HSE06 on r2SCAN geometries predicts that an O atom (bonded to 2 In and 1 Ga; 2.91 Å from the defect) at interstitial H (charge -1; as a hydroxyl; nearest metals In at 2.4 Å, In at 2.5 Å, Ga at 2.9 Å, Ga at 2.9 Å and In at 3.1 Å) in a-InGaZnO (In:Ga:Zn = 4:2:3) (remark: such values missed their lab check; a learned potential made the glass; it may ionize in a larger cell; metals trap two of the electrons, and in HSE06 such forms are almost never as stable as charge +1; includes a lasting rearrangement of the glass) has a ¹⁷O quadrupolar coupling constant C_Q of 5.48 MHz.